DFT results

gas-phase dissociative ionization e⁻ + GeMeCl3 → GeCl3 + CH3⁺ + 2 e⁻ / CCSD(T)//ωB97X-D3(BJ) (remark: not checked against measurements) / thermodynamic threshold energy at 0 K 13.24 eV
the gas-phase ion-pair formation e⁻ + SnFBr3 → SnFBr2⁺ + Br⁻ + e⁻ / CCSD(T)//ωB97X-D3(BJ) (remark: not checked against measurements) / thermodynamic threshold energy at 0 K 8.41 eV
the gas-phase dissociative electron attachment e⁻ + RuMeCl → RuCl + CH3⁻ / B2GP-PLYP-D3(BJ)//ωB97X-D3(BJ) (remark: not checked against measurements; a ground state's spin is unsure) / thermodynamic threshold energy at 0 K 2.21 eV
the gas-phase dissociative ionization e⁻ + TiF4(NHMe2) → TiF4⁺ + HNMe2 + 2 e⁻ / B2GP-PLYP-D3(BJ)//ωB97X-D3(BJ) (remark: not checked against measurements) / thermodynamic threshold energy at 0 K 15.41 eV